Calculated properties

FeMoNiPt (100) [I-4m2], 5.4 Å thick film by BEEF-vdW → density of states N(E) averaged over approximately EF ± 0.2 eV 1.217 states/eV per atom, spin polarisation near the Fermi level -18.58 %, maximum site-projected spin moment 2.923 Bohr magnetons
Cs₂F₆NaTl [Fm-3m], Au_Tl, 1-in-4 replacement by TASK → calculated largest gap near EF 2.523 eV, calculated E_gap (HOMO-LUMO) 1.538 eV